Computed values

compound & space group & system & theory & remark & result \\
\hline
bare, unpassivated (001) surface of the monoclinic polymorph of HfO2 & - & O atom (bonded to H and C, and to Hf of the surface; donating an H bond to O) of intact adsorbed acetylacetone (enol), adsorbed at a surface density of 0.95 × 10¹⁴ per cm² & r²SCAN ΔSCF on r²SCAN+rVV10 geometries & its lab check passed, but had no case like this; the surface is metastable, as it has a lower form; at best metastable, as a reacted form is lower; a bond of the surface opens & EB(O 1s) (adsorbate-free surface E_vac = 0, calibrated to one experimental line) 538.46 eV; O 1s binding energy shift relative to the substrate peak 2.41 eV; initial-state component of the O 1s binding energy shift with respect to the substrate line 1.27 eV; screening component of the substrate-referenced oxygen 1s binding-energy shift 1.14 eV \\
reaction Sc(cyclo[C(CH2)CHCHCHCH])* → Sc* + cyclo[C(CH2)CHCHCHCH]* on Al/Sc-terminated Al3Sc(111) precovered with 12.1 N per nm² & - & in-plane cell area 1.16 nm² & RPBE//rev-vdW-DF2 & the surface itself rearranges; the layer rearranges into a lower form than its reference; the layer has a lower arrangement that the search missed; counts from the reactant's rearranged layer; the top may be too high, as its layer is in a higher form than the reactant's; may include a further rebuilding of the surface & activation energy from the adsorbed reactant 2.91 eV \\
α-quartz silicon dioxide & - & nearest-neighbor C(Si)–H(i) pair, charge 0, spin 1/2, about C1 symmetry, nucleus: O with 1 C at 1.33 Å and 1 Si at 1.60 Å, 1.33 Å from the atom with the most spin & DD-PBE0 on HSE06 geometries & this charge is never the stable one & isotropic part of the ¹⁷O hyperfine tensor -58.6 MHz; ¹⁷O axial hyperfine parameter b with A∥ = a + 2b -15.2 MHz; ¹⁷O NQCC -10.5 MHz; net spin within the atom's Voronoi cell 0.087 electrons \\
pristine Cu(111) & - & C atom (bonded to H and 2 C; one of 5 alike) of intact adsorbed PhSH, adsorbed at a surface density of 1.14 × 10¹⁴ per cm² & RPBE ΔSCF on r²SCAN+rVV10 geometries & its lab check passed, but had no case like this & C 1s core-level binding energy relative to EF (calibrated against one experimental peak) 284.50 eV \\
H atom loss from gaseous HOI to form IO & - & - & r²SCAN-D4//ωB97X-D3(BJ) & not checked against measurements & dissociation energy at 0 K 3.88 eV \\
reaction in which H3PO4 cleaves the Sn–N bond of Sn(OH)3-NHSn(OH)3, a model fragment of an oxidised tin nitride surface, in an aqueous medium & - & 3 additional explicit waters, etchant concentration 1 mol/L, via initial coordination of the entering group to the metal & ωB97M-V/SMD//B3LYP-D4 & this method missed its lab check; includes the metal's uptake of water; the metal may hold too few waters; forms with a further bridge, which can be much lower, were left out & Gibbs free energy of the reactant complex relative to the separated reactants at 25 °C -59.6 kJ mol⁻¹; relative Gibbs energy of TS1 (Sn-O formation, 25 °C, separated reactants taken as zero) -52.2 kJ mol⁻¹; G_rel of the intermediate after coordination of a new non-water ligand to the metal and before bond cleavage (25 °C, reference: separated reactants) -119.5 kJ mol⁻¹; relative Gibbs energy of the post-reaction complex (25 °C, separated reactants as zero) -85.5 kJ mol⁻¹ \\
tetragonal BaNb7O9 & No. 123 & r²SCAN geometry & HSE06 + Boltzmann transport with a constant mean free path & the same calculation in r2SCAN missed its lab check; so anisotropic that a polycrystal's value can lie far from the mean & normal Hall coefficient at 295 K (low field along a, negative for n-type conduction) 2.92 ×10⁻¹⁰ m³/C; low-field ordinary Hall coefficient RH at 295 K for B ∥ c -8.05 ×10⁻¹⁰ m³/C; direction-averaged initial slope dρ_H/dB of the ordinary Hall resistivity at 295 K (negative if electron-like) -0.737 ×10⁻¹⁰ m³/C \\
H-passivated Si(100)-2×1 with each dimer atom bonded to one H & - & MoO2Cl2 adsorbed on a full inhibitor layer of butylphosphonic acid (bound by BuPO3H2 + H* → PC4H10O3* + H2; 5.1 per nm²), A = 1.18 nm² per cell & transition-state theory on optB88-vdW//r²SCAN+rVV10 & not checked against measurements; with estimated vibrations & log10 of the rate coefficient for molecular desorption in s⁻¹ at 250 °C 12.4 \\
zinc-blende SiGe & F-43m & interstitial Si, an ordered alloy, in its lowest form at each charge & HSE06 & not checked against measurements & relaxation volume ΔV_rel of the 0 charge state 14.9 Å^3; lower bound over defect orientations of the formation energy change per unit tensile biaxial strain in the (001) plane, defect charge 0 -131 meV/%; maximum dE_f/dε over defect orientations for biaxial tensile strain in the (001) plane, charge state 0 -87 meV/%; dE_f/dε for uniaxial stress ∥ [110] (ε > 0 in tension, q = 0, min. over orientations) -114 meV/%; strain derivative of the defect formation energy for uniaxial stress along [110] (tensile strain positive), charge state 0, maximum over defect orientations -12 meV/% \\
Si-terminated (021) surface of C49-TiSi2 (indexed with a < c < b) with a layer of adsorbed H atoms & - & in-plane cell area 1.36 nm² & r²SCAN+rVV10//rev-vdW-DF2 & not checked against measurements; lies above a mixture of thinner and denser layers in rev-vdW-DF2 & average formation energy per adsorbate with respect to H2 gas, 7.4 adsorbates/nm² -0.31 eV \\
fourth transition state in the aqueous cleavage of the Si-O bond of Si(OSiH3)F2-OSiH3 (a cluster model of SiO2) by water (helped by acetic acid) & - & 3 further explicit waters, etchant at 1 mol/L, associative path; at this point: Si-O breaks & ωB97M-V/SMD//B3LYP-D4 & - & Si-O Wiberg bond order (bond to the leaving group) 0.20; central Si atomic charge (IAO) 2.01 e; leaving O atom charge (IAO) -0.88 e \\
amorphous In-Ga-Zn oxide (In:Ga:Zn = 2:2:1) & - & In atom (bonded to 6 O; 2.76 Å from the defect) at interstitial H (charge +1; as a hydroxyl; nearest metals Zn at 2.4 Å, Zn at 2.6 Å, In at 2.7 Å, In at 2.7 Å and In at 2.8 Å) & r²SCAN & not checked against measurements; a learned potential made the glass; without the cell's charged background, about 0.2 eV higher per unit of positive charge; with the core hole its sign may differ & In 1s BE shift (initial state only) vs. mean In BE of the defect-free film 0.11 eV; initial-state contribution to the In 1s binding energy shift, referenced to the same atom with no defect present 0.07 eV \\